surface reaction Ir(C₂H₅)Cl₂* + H* ⟶ IrCl₂* + C₂H₆* on the Ir(111) slab | rev-vdW-DF2 | breaking Ir-C bond distance at the TS 2.19 Å | length of the forming C-H bond in the transition state 1.53 Å | magnitude of the imaginary vibrational wavenumber at the saddle point, slab kept rigid 716 cm^-1 | Q_ads^TS (Bader, net) -0.20 e | change in forward activation energy on including zero-point energy -0.01 eV